| Formula | Symmetry | Functional | Remark | Bulk modulus [GPa] |
|---|---|---|---|---|
| Sn6S2Se3Te | C2/m | PET-OMat-S (machine-learned potential) | - | 32 |
| Ga₆Se₅S | Cm | rVV10 | doubtful: it relaxed to a cell whose proportions differ from the given one's by over 8% | 32 |
| Hf₃Pd | P4/mmm | PET-OMat-S (machine-learned potential) | - | 121 |
| Sr2As2O2Se3 | C2/m | DFT (PBEsol) | - | 39 |
| Al2Ni3In | R-3m | PET-OMat-S (machine-learned potential) | - | 126 |
| MgPb₃Se₃Te | R3m | MACE-MPA-0 (machine-learned potential) | - | 24 |
| SrPdF₆ | Fm3̄m | DFT (PBEsol) | - | 52 |
| Ca₂MgY | P4mm | PET-OMAD-S (machine-learned potential) | - | 25 |